Calculations on Au2WS4 (#121) with rVV10 yield a C13 of 16.37 GPa, a C33 of 29.06 GPa, a C44 of 13.07 GPa and a ν_H of 0.261.

With r2SCAN, we obtain for Rb2NaInF6 (#87) (remark: doubtful) a C13 of 23.50 GPa, a C33 of 86.50 GPa, a C44 of 22.06 GPa, a ν_H of 0.260, a longitudinal acoustic velocity (polycrystalline average) of 4.257 km/s and a polycrystalline shear wave velocity of 2.425 km/s.

Calculations on InGaAl2Sb4 (#115) with PBEsol yield a C13 of 38.07 GPa, a C33 of 74.74 GPa, a C44 of 33.88 GPa, a ν_H of 0.274, an empirical-model Hv of 4.054 GPa and a longitudinal acoustic velocity (polycrystalline average) of 4.173 km/s.

Calculations on ScPtPd2 (#123) with HSE06 yield a C13 of 131.1 GPa, a C33 of 234.3 GPa, a C44 of 97.74 GPa, a ν_H of 0.313, a longitudinal acoustic velocity (polycrystalline average) of 4.738 km/s and a polycrystalline shear wave velocity of 2.472 km/s.

Calculations on Sc2O2Se (#164) with PBEsol yield a C13 of 88.79 GPa, a C33 of 239.0 GPa, a C44 of 89.98 GPa, a ν_H of 0.269, a longitudinal acoustic velocity (polycrystalline average) of 7.055 km/s and a polycrystalline shear wave velocity of 3.967 km/s.

Calculations on Al5P2Sb3 (#160) with PBEsol yield a C13 of 34.32 GPa, a C33 of 125.7 GPa, a C44 of 29.13 GPa, a ν_H of 0.273, an empirical-model Hv of 5.063 GPa and a longitudinal acoustic velocity (polycrystalline average) of 5.411 km/s.

Calculations on Al5AsSb4 (#82) with PBEsol yield a C13 of 42.96 GPa, a C33 of 85.05 GPa, a C44 of 39.17 GPa, a ν_H of 0.273, an empirical-model Hv of 4.604 GPa and a longitudinal acoustic velocity (polycrystalline average) of 4.853 km/s.

With PBEsol, we obtain for TiHfSb (#107) a C13 of 77.30 GPa, a C33 of 224.0 GPa, a C44 of 76.80 GPa, a Drude plasma energy ħω_p averaged over directions of 3.154 eV, an ω_p (basal plane) of 2.721 eV and a bare c-axis plasma frequency ω_p,c of 3.876 eV.

With PBEsol, we obtain for Ca4BiS2I (I4/mmm) a C13 of 14.61 GPa, a C33 of 90.53 GPa, a C44 of 19.33 GPa, a ν_H of 0.236, a longitudinal acoustic velocity (polycrystalline average) of 4.338 km/s and a polycrystalline shear wave velocity of 2.551 km/s.

Calculations on TaZnGaGe (#119) with HSE06 yield a C13 of 63.71 GPa, a C33 of 248.9 GPa, a C44 of 71.48 GPa, a ν_H of 0.256, a longitudinal acoustic velocity (polycrystalline average) of 4.911 km/s and a polycrystalline shear wave velocity of 2.813 km/s.

Calculations on Mg2AsCl (#123) with vdW-DF2 yield a C13 of 21.53 GPa, a C33 of 108.0 GPa, a C44 of 33.57 GPa, a ν_H of 0.226, a longitudinal acoustic velocity (polycrystalline average) of 5.103 km/s and a polycrystalline shear wave velocity of 3.035 km/s.

With PBEsol, we obtain for Ni2CuIn (#123) a C13 of 140.8 GPa, a C33 of 214.3 GPa, a C44 of 105.0 GPa, a ν_H of 0.311, a longitudinal acoustic velocity (polycrystalline average) of 5.191 km/s and a polycrystalline shear wave velocity of 2.717 km/s.

Calculations on BaCdSe2O6 (R-3) with PBEsol yield a C13 of 42.07 GPa, a C33 of 59.19 GPa, a C44 of 20.22 GPa, a ν_H of 0.336, a longitudinal acoustic velocity (polycrystalline average) of 4.110 km/s and a polycrystalline shear wave velocity of 2.042 km/s.

Calculations on Y2In2GaN5 (#166) with HISS yield a C13 of 104.5 GPa, a C33 of 383.9 GPa, a C44 of 79.80 GPa, a ν_H of 0.341, a longitudinal acoustic velocity (polycrystalline average) of 6.395 km/s and a polycrystalline shear wave velocity of 3.141 km/s.

With PBEsol, we obtain for PtPbF6 (#148) a C13 of 11.49 GPa, a C33 of 33.08 GPa, a C44 of 19.76 GPa, a ν_H of 0.190, a longitudinal acoustic velocity (polycrystalline average) of 1.901 km/s and a polycrystalline shear wave velocity of 1.176 km/s.

With PBEsol, we obtain for BaCu2Si (R-3m) a C13 of 23.98 GPa, a C33 of 103.2 GPa, a C44 of 13.71 GPa, a Drude plasma energy ħω_p averaged over directions of 4.698 eV, an ω_p (basal plane) of 5.336 eV and a bare c-axis plasma frequency ω_p,c of 3.046 eV.